Calculated properties

When Ba4Au3Ga in Pmm2 is calculated with r²SCAN, the D(EF) is 0.60 per eV per atom.
When Hf₂Ge in I4/mcm is calculated with r²SCAN, the D(EF) is 0.37 per eV per atom.
When Bi4Mn6O19 in I23 is calculated with r2SCAN+U, the DOS at the Fermi level (SOC included) is 0.35 per eV per atom.
When KReF8 in P4/nmm is calculated with r2SCAN shifted to the HSE06 gap, the direct absorption edge (α = 1 μm⁻¹) is 4.05 eV, the calculated energy difference ΔE (absorption onset minus band gap) is 0.42 eV, the direct absorption edge (α = 10 μm⁻¹) is 4.69 eV, the optical absorption coefficient for vertical transitions at a wavelength of 589 nm is 0.00 per μm and the theoretical maximum power conversion efficiency of a 0.5 μm thick solar cell from direct absorption is 0.1 %.
When Y₄BiAs₂Se in P2/m is calculated with r2SCAN+rVV10, the DOS at the Fermi level (SOC included) is 0.25 per eV per atom.
When Ag5Ga2Al4 in C2/m is calculated with r²SCAN, the absorption cross section per unit volume of a small sphere in water from 400 to 700 nm is 10 μm²/μm³ and the absorption cross section per unit volume of a small sphere in water from 700 to 1350 nm is 2.4 μm²/μm³.
We ran r2SCAN+SOC on Mg₂HfO₄ in C2/m and found that its spin-splitting energy ΔE (VB) is 0.00 meV, its valence-band spin-splitting strength αv is 0.00 eV Å, its CB spin splitting is 0.00 meV and its coefficient α of the linear-in-k spin splitting in the conduction band is 0.00 eV Å.
We ran r²SCAN on Ca₄SiP in P4/mmm and found that its incompressibility is 44 GPa.
We ran r²SCAN on HfTi₃Ru₄ in Pmmm and found that its average Bader volume per Hf atom is 12.2 Å³, its average Bader volume per Ti atom is 9.3 Å³ and its average Bader volume per Ru atom is 20.1 Å³.
We ran r2SCAN+rVV10 on K2PdBrCl3 in Amm2 and found that its absolute value of the nuclear quadrupole coupling constant of bromine is 297 MHz and its frequency of the uppermost Br NQR line is 149 MHz.
When La₂CuInSe₄ in Cmcm is calculated with r2SCAN+rVV10, the VBM-referenced center of mass of the occupied In 5s partial DOS is -3.09 eV, the electron occupation of the 5p subshell per indium atom is 0.9, the electron occupation of the 4p subshell per selenium atom is 4.7 and the VBM-referenced center of mass of the occupied Se 4p partial DOS is -2.64 eV.
We ran r2SCAN+U on Al₂VO₅ in Cmcm and found that its hole effective mass along the c axis is 3.1 mₑ, its hole effective mass along [010] is 3.9 mₑ and its m*h,a is 4.3 mₑ.